Calculated properties

1. RuAgF6 [R-3, no. 148], neutral Ag_i center, calculated in a cell of 32 atoms: r²SCAN total spin magnetic moment of the cell 11 μB, largest local magnetic moment (spin contribution) 1.986 μB